Calculated properties

non-crystalline In-Ga oxide of metal composition In:Ga = 1:2, O atom (bonded to 1 In and 1 Ga; to 1 In and 2 Ga without the defect; 3.61 Å from the defect) at an O vacancy (charge +2; the missing O was bonded to 1 In and 2 Ga; nearest metals Ga at 2.1 Å, Ga at 2.2 Å, In at 2.9 Å, In at 3.3 Å and Ga at 3.4 Å) / LAK on r²SCAN geometries (remark: such values missed their lab check; a learned potential made the glass) / electric quadrupole coupling constant C_Q of the O-17 nucleus 4.64 MHz
amorphous Ga-Zn oxide (Ga:Zn = 1:5), Zn atom (bonded to 5 O at 2.00 to 2.11 Å), defect-free, quenched sample 3 / r2SCAN (remark: such values missed their lab check; a learned potential made the glass) / ⁶⁷Zn quadrupolar coupling constant C_Q 10.7 MHz / quadrupole asymmetry parameter η 0.54
WC (P-6m2, #187), WC-type, uniaxial compression along [10-10], other stress components relaxed / RPBE (remark: not checked against measurements; in r2SCAN an instability sets in before the peak) / compressive σ_ideal (Cauchy stress, first peak) 100.2 GPa / nominal compressive strain at the stress maximum 15.6 %
β-Ga2O3 (C2/m), Li on Ga's site next to Ti on Ga's site, charge 0, spin 1/2, on the Ga site with 4 O at a mean 1.84 Å and the Ga site with 6 O at a mean 2.00 Å, about C1 symmetry, nucleus: Ga with 4 O at 1.82 to 1.86 Å, 3.3 Å from the atom with the most spin / r²SCAN on HSE06 geometries (remark: the isotropic part lacks core polarization; in a test radical the isotropic part was over 25% off the all-electron value) / A_iso(⁶⁹Ga) -22.2 MHz / axial hyperfine coupling constant b of ⁶⁹Ga (with A∥ = a + 2b) 0.61 MHz